Calculated properties

BaPdSn2 in Cmcm
functional: DFT-PBEsol
bulk modulus: 61 GPa

Mn4Fe2GaGe in Pmmm
functional: PET-OMat-S (machine-learned potential)
remark: doubtful: it relaxed to a cell whose proportions differ from the given one's by over 8%
bulk modulus: 146 GPa

AuAgPt₃ in P1, No. 1
functional: PET-MAD-S 1.6 (machine-learned potential)
bulk modulus: 181 GPa

Hf₉Mg₂CaO₃ in P3̄m1, No. 164
functional: MACE-MPA-0 (machine-learned potential)
bulk modulus: 114 GPa